First-principles data

## silver metaborate (AgBO₂) [I4̄2d]
DFT (r2SCAN) results
largest component of the Pockels tensor: 1.34 pm/V
maximum n³r: 12.0 pm/V
largest electro-optic n³r normalised to the permittivity along the field: 0.95 pm/V

## GaHfSbO6 [P42nm]
DFT (r2SCAN) results
largest component of the Pockels tensor: 0.72 pm/V
maximum n³r: 6.77 pm/V
largest electro-optic n³r normalised to the permittivity along the field: 0.47 pm/V